Calculated properties

HfO2 (hafnium oxide) (Pca21), V_O–Ti_Hf center, charge +1, spin 1/2, on the O site with 4 Hf at a mean 2.18 Å, about C1 symmetry, nucleus: O with 3 Hf at 2.09 to 2.32 Å and 1 Ti at 2.23 Å, 2.23 Å from the atom with the most spin
functional: HSE06
remark: the electron may be partly the host's own
a_iso(¹⁷O): -0.78 MHz
¹⁷O dipolar hyperfine coupling T (A∥ = a_iso + 2T): -1.81 MHz
quadrupolar coupling constant χ of oxygen-17: 1.06 MHz
EFG asymmetry parameter η: 0.60
∫(ρ↑ − ρ↓) dV over the atom's Voronoi cell: 0.018 electrons
spin-up minus spin-down p occupation in the atom's PAW sphere: 0.003 electrons

ordered Hf0.5Zr0.5O2 (Pc), Ti_Hf–La_Zr center, polar orthorhombic phase, Hf and Zr in alternate (001) planes, charge 0, spin 1/2, about C1 symmetry, nucleus: O with 2 Zr at 2.04 to 2.17 Å and 1 Hf at 2.13 Å, 2.71 Å from the atom with the most spin
functional: r²SCAN on HSE06 geometries
remark: a lower, rearranged state exists; in a test radical the isotropic part was over 25% off the all-electron value
a_iso(¹⁷O): -3.19 MHz
¹⁷O dipolar hyperfine coupling T (A∥ = a_iso + 2T): -4.18 MHz

alpha-Al2O3 (R-3c), Hf on Al's site next to a vacancy of O, charge -1, spin 1, about C1 symmetry, nucleus: O with 4 Al at 1.86 to 1.96 Å, 3.44 Å from the atom with the most spin
functional: PBEsol on HSE06 geometries
remark: the ground state is unsure
a_iso(¹⁷O): -17.0 MHz
¹⁷O dipolar hyperfine coupling T (A∥ = a_iso + 2T): -1.69 MHz
quadrupolar coupling constant χ of oxygen-17: 1.94 MHz
∫(ρ↑ − ρ↓) dV over the atom's Voronoi cell: 0.038 electrons

monoclinic ZrO2 (P21/c), Os on Zr's site, charge -1, spin 1/2, about C1 symmetry, nucleus: O with 3 Zr at 2.14 to 2.28 Å and 1 Os at 2.16 Å, 2.16 Å from the atom with the most spin
functional: PBEsol on HSE06 geometries
a_iso(¹⁷O): -8.03 MHz
¹⁷O dipolar hyperfine coupling T (A∥ = a_iso + 2T): -4.26 MHz
quadrupolar coupling constant χ of oxygen-17: -2.73 MHz
∫(ρ↑ − ρ↓) dV over the atom's Voronoi cell: 0.028 electrons